Calculated properties

a-InGaZnO (In:Ga:Zn = 3:2:1), O atom (bonded to 2 In, 1 Ga and 1 Zn at 1.94 to 2.13 Å), defect-free, quenched sample 7 / DFT (r2SCAN) (remark: such values missed their lab check; a learned potential made the glass) / ¹⁷O C_Q: 2.75 MHz / quadrupole asymmetry parameter η: 0.63
amorphous In-Ga-Zn oxide (In:Ga:Zn = 5:1:6), O atom (bonded to 2 In and 1 Zn; to 3 In and 1 Zn without the defect; 2.80 Å from the defect) at an O vacancy with one H 2.4 Å away (charge -1; as H on metal; the missing O was bonded to 1 In and 2 Zn; the metals nearest to the vacant site are Zn at 1.5 Å, Zn at 1.6 Å, In at 2.4 Å, Zn at 2.8 Å and Zn at 2.9 Å) / DFT (r2SCAN) (remark: such values missed their lab check; a learned potential made the glass; it may ionize in a larger cell; metals trap two of the electrons, and in HSE06 such forms are almost never as stable as charge +1; the sign means little, as η is near 1) / ¹⁷O C_Q: 2.26 MHz / quadrupole asymmetry parameter η: 0.90